Q: What does r²SCAN give for CaZn2Sn2 [I4/mmm]?
A: The density is 5.83 g/cm³, the energy above competing phases is 82 meV/atom, the cohesive energy is 2.60 eV/atom and the states at Fermi level is 0.19 per eV per atom.

Q: What does r²SCAN give for Sc3Zr3N2S4 [R3m]?
A: The density is 4.98 g/cm³, the cohesive energy is 6.16 eV/atom and the states at Fermi level is 0.476 per eV per atom.

Task: estimate the r²SCAN result for ThCu2As2 [P-3m1].
Answer: density 8.54 g/cm³, energy above competing phases 18 meV/atom and cohesive energy 4.64 eV/atom

Q: What does GGA-PBE give for RbNaFe2O4 [Ama2]?
A: The density is 3.65 g/cm³, the energy above competing phases is 52 meV/atom and the cohesive energy is 4.49 eV/atom.

Q: What does r²SCAN+rVV10 give for CsBiO2 [P21/c]?
A: The density is 6.85 g/cm³, the energy above competing phases is 37 meV/atom and the cohesive energy is 3.73 eV/atom.

Q: What does r²SCAN give for PdCuSn [P-62m]?
A: The density is 9.42 g/cm³, the energy above competing phases is 208 meV/atom, the cohesive energy is 3.88 eV/atom and the states at Fermi level is 0.30 per eV per atom.

Measurements on TaIr3 (Pm-3m) find a density of 20.6 g/cm³ (approximate).
Q: What does r²SCAN give for TaIr3 [P63/mmc]?
A: The density is 21.24 g/cm³, the energy above competing phases is 15 meV/atom, the cohesive energy is 8.07 eV/atom and the states at Fermi level is 0.33 per eV per atom.

Task: estimate the r²SCAN result for NaNiGe [P213].
Answer: density 4.23 g/cm³, energy above competing phases 209 meV/atom, cohesive energy 3.24 eV/atom and states at Fermi level 0.49 per eV per atom

Task: estimate the r²SCAN result for NiMoN2 [P63/mmc].
Answer: density 8.05 g/cm³ and cohesive energy 5.29 eV/atom

Task: estimate the r²SCAN result for SrCoCuP2 [P4/nmm].
Answer: density 5.31 g/cm³, energy above competing phases 37 meV/atom, cohesive energy 4.18 eV/atom and states at Fermi level 0.42 per eV per atom

Q: What does r²SCAN+U give for NiMn2F6 [P-1]?
A: The density is 4.21 g/cm³.

Q: What does r²SCAN give for alpha-gadolinium metaborate?
A: The density is 4.84 g/cm³, the energy above competing phases is 2 meV/atom and the cohesive energy is 6.91 eV/atom.